Calculated properties

rhombohedral In2ZrBr6 [R-3] / DD-r²SCANH / theoretical band gap 3.41 eV